Formula; Symmetry; System; Theory; Remark; Result
CuNiSe2; P3m1; (10-11) surface, slab: large; RPBE; -; "RPBE-calculated adsorption energy E_ads for OH 1.18 eV; RPBE-calculated adsorption energy E_ads for OOH 4.44 eV; OH adsorption energy minus OOH adsorption energy using the RPBE functional -3.26 eV"
Zn6Pt4La; P-6m2; -; RPBE; −1.38 eV on another face; RPBE-calculated adsorption energy E_ads for OH -0.81 eV
Ti3S; Cmcm; -; RPBE; −2.56 eV on another face; RPBE-calculated adsorption energy E_ads for OH -1.95 eV
TaSnS2; P6_3/mmc; (0001) slab; RPBE; -; RPBE-calculated adsorption energy E_ads for OH 0.20 eV
A15 IrTi3; Pm-3n; (111) slab; RPBE; -; "RPBE-calculated adsorption energy E_ads for OH -2.36 eV; adsorption energy of atomic chlorine at the GGA-RPBE level -2.86 eV; energy of adsorption of Cl minus that of OH using the Hammer–Hansen–Nørskov revised PBE (RPBE) functional -0.50 eV"
ZrCu2Te3; C2/m; (20-1) slab; RPBE; relaxed again to a volume 9% larger than its try's; "RPBE-calculated adsorption energy E_ads for OH -0.34 eV; RPBE-calculated adsorption energy E_ads for OOH 3.06 eV; OH adsorption energy minus OOH adsorption energy using the RPBE functional -3.399 eV"
Ti5Ga2N3; R-3m; (0001) slab; RPBE; -; RPBE-calculated adsorption energy E_ads for OH -2.268 eV
Zn17Y2; R-3m; (0001) slab; RPBE; relaxed again to a volume 8% larger than its try's; "RPBE-calculated adsorption energy E_ads for OH -0.95 eV; adsorption energy of atomic chlorine at the GGA-RPBE level -1.57 eV; energy of adsorption of Cl minus that of OH using the Hammer–Hansen–Nørskov revised PBE (RPBE) functional -0.62 eV"
SrCoSi; P4/nmm; (001) surface; RPBE; -; "RPBE-calculated adsorption energy E_ads for OH -1.44 eV; adsorption energy of atomic chlorine at the GGA-RPBE level -2.63 eV; energy of adsorption of Cl minus that of OH using the Hammer–Hansen–Nørskov revised PBE (RPBE) functional -1.186 eV"